Computed values

MS2 gives Ti3AuN [P63/mmc] a formation energy of -1.00 eV/atom.
RPA@PBEsol predicts that TiCr3N4 [Pm-3m] (remark: not the ground state; doubtful: it includes the strain energy of another functional's geometry) has a formation energy of -0.77 eV/atom.
TM predicts that PtAu2 [Cmcm] (remark: doubtful: it includes the strain energy of another functional's geometry) has a formation energy of 0.06 eV/atom.
HSE06 predicts that CrWF6 [R-3] (remark: doubtful: it includes the strain energy of another functional's geometry) has a formation energy of -2.59 eV/atom.
PET-OMAD-S (machine-learned potential) gives CsGaSe2 [C2] a formation energy of -0.95 eV/atom.
BLYP predicts that FeRhSi2 [P4/mmm] (remark: doubtful: it includes the strain energy of another functional's geometry) has a formation energy of -0.06 eV/atom.
optB86b-vdW predicts that TiRu2RhAl2 [Cmmm] (remark: doubtful: it includes the strain energy of another functional's geometry) has a formation energy of -0.83 eV/atom.
HSE06 gives CuHg2AlTe4 [I-4] (remark: doubtful: it includes the strain energy of another functional's geometry) a formation energy of -0.40 eV/atom.
SCAN predicts that LaAlO3 [P21/m] (remark: doubtful: it includes the strain energy of another functional's geometry) has a formation energy of -3.63 eV/atom. When LaAlO3 (perovskite, R-3c) is measured, the formation enthalpy is -1801.6 kJ/mol (298 K).
AM05 gives Mo2InC [R3m] a formation energy of -0.07 eV/atom.
GGA-PBEsol gives Zn2SnO4 [Cmmm] a formation energy of -1.55 eV/atom.
GGA-PBEsol predicts that KAg2SbSe3S [Cm] has a formation energy of -0.33 eV/atom.
optB86b-vdW gives Ni6SiGa [P4/mmm] a formation energy of -0.39 eV/atom.
LDA gives GaAl2As3 [Immm] a formation energy of -0.19 eV/atom.
MACE-MPA-0 (machine-learned potential) predicts that Zn2Si [R-3m] has a formation energy of 0.21 eV/atom.
HSE06 gives HfTiSi [P4/nmm] (remark: doubtful: it includes the strain energy of another functional's geometry) a formation energy of -0.78 eV/atom.
N12 predicts that SnPbS2 [R-3m] has a formation energy of -0.39 eV/atom.
r²SCAN gives Na2BiSbSe4 [P2/m] a formation energy of -0.79 eV/atom.
r2SCAN+D3(BJ)-ATM predicts that Cd2GeSiN4 [I-4] has a formation energy of -0.45 eV/atom.
LDA gives Al2InBNP3 [Cm] (remark: doubtful: it includes the strain energy of another functional's geometry) a formation energy of -0.38 eV/atom.
LDA gives Ta2V3Mo [R-3m] a formation energy of -0.13 eV/atom.
GGA-PBEsol gives AlGa4NPAs3 [Cm] a formation energy of -0.29 eV/atom.
r²SCAN predicts that Sc2Te2Se [Cc] has a formation energy of -1.57 eV/atom.
HSE06 predicts that Zr3RhPd2Al3 [P-62m] (remark: doubtful: it includes the strain energy of another functional's geometry) has a formation energy of -0.94 eV/atom.